DFT results

[r²SCAN] low-density a-InGaZnO4 (ρ = 5.24 g/cm³), In atom (bonded to 6 O; 3.40 Å from the defect) at interstitial H (charge +1; as a hydroxyl; nearest metals Ga at 2.5 Å, Zn at 2.7 Å, In at 2.9 Å, Ga at 3.0 Å and In at 3.0 Å) (remark: such values missed their lab check, which had only other elements; a learned potential made the glass): C_Q (e²qQ/h) of ¹¹⁵In = 316 MHz, electric field gradient asymmetry parameter = 0.56